Calculated properties

Compound; Symmetry; System; Theory; Remark; Result; observed
HfCo3B2; P6/mmm; -; r²SCAN; -; bulk modulus 273 GPa; -
monoclinic Ga2CaO4; -; -; r²SCAN; -; highest principal lattice thermal conductivity (LTC) at 300 K from an r2SCAN phonon BTE calculation 2.45 W/m·K; -
Ta3N (10-12); P6322, no. 182; -; r²SCAN; -; work function 3.90 eV; -
V8Ni2O15; C2/c, no. 15; -; r2SCAN+U; -; average volume per atom 9.9 Å³ per atom; -
Al2CoMn2B2; Cmmm, no. 65; -; r²SCAN; -; average volume per atom 10.1 Å³ per atom; -
Zn2Te3O8; C2/c, no. 15; -; r²SCAN; -; highest principal lattice thermal conductivity (LTC) at 300 K from an r2SCAN phonon BTE calculation 2.27 W/m·K; -
RbLiZn2O3; P42/mnm; -; HSE; -; "calculated smallest direct gap 3.65 eV; calculated fundamental gap including spin–orbit effects 3.65 eV"; -
Sn4P3; R-3m; -; r²SCAN; -; resistivity ρ at 300 K 21.6 μΩ cm; -
Ni8Ge; I4/mmm, no. 139; -; r2SCAN+rVV10; -; "shear modulus μ 94 GPa; elastic modulus 247 GPa"; -
InMg2CuSe4 (001); Cm, no. 8; alt. termination; r²SCAN; -; surface energy per unit area 0.55 J m-2; -
VCaO2; R-3m, no. 166; -; r2SCAN+U; without scattering by spins; "a-axis lattice thermal conductivity κ_lat at 300 K (r2SCAN+U, phonon BTE) 33.07 W/m·K; lattice contribution to the thermal conductivity along b at 300 K (Peierls–Boltzmann equation, r2SCAN with a Hubbard U correction) 33.07 W/m·K; lattice thermal conductivity along the c axis at 300 K (BTE, r2SCAN+U) 26.99 W/m·K; largest principal value of the r2SCAN+U BTE lattice thermal conductivity tensor at 300 K 33.07 W/m·K; average lattice thermal conductivity of the isotopically pure crystal at 300 K (BTE, r2SCAN+U) 31.82 W/m·K"; -
SrZrGeO5; C2/c; -; r²SCAN; -; static εr 18.2; -
GaZn2O2N; Cmc21, no. 36; -; r2SCAN with independent particles and HSE06's gap, where absorption reaches 1 per μm; -; threshold energy hν for an absorption coefficient of 1 per micron 2.51 eV; -
PdLi2F6; P42/mnm, no. 136; -; r2SCAN0; -; "calculated smallest direct gap 5.62 eV; crystal density 4.15 g/cm^3; E_hull (compound itself excluded from the hull) -137 meV/atom"; density = 4 g/cm³ (Na2SnF6 type, pycnometry)
Ag5Sn3; Cmcm; -; r²SCAN; -; "crystal density 8.94 g/cm^3; E_hull (compound itself excluded from the hull) 115 meV/atom; atomisation energy per atom 2.90 eV/atom; electronic density of states at the Fermi level N(EF) 0.37 per eV per atom"; -
HgNa2I4; I-42m, no. 121; -; r2SCAN+rVV10; -; "crystal density 4.46 g/cm^3; E_hull (compound itself excluded from the hull) 78 meV/atom; atomisation energy per atom 2.17 eV/atom"; -